- MnPdSi (Pnma, no. 62): DFT (r2SCAN) magnitude of e²qQ/h at the Pd site 22.5 MHz, highest zero-field quadrupole resonance frequency of the Pd nuclei 6.54 MHz, principal EFG component V_zz at the Si site 0.97 ×10²¹ V/m², quadrupole asymmetry parameter for silicon 0.07